DFT results

TaAs in I41md was studied in TPSS, where its V/N equals 17.4 Å³/atom.
monoclinic Co3 Cu1 Pt3 in Cm was studied in MACE-MPA-0 (machine-learned potential), where its V/N equals 13.4 Å³/atom.